Ir2ZnB in Cmcm by r2SCAN meta-GGA -> ε1 at 633 nm 5.6, absorptive part ε2 of the complex permittivity for 633 nm light 14
Y2TaPt9 in P4/mmm by r2SCAN meta-GGA -> ε1 at 633 nm 23, absorptive part ε2 of the complex permittivity for 633 nm light 32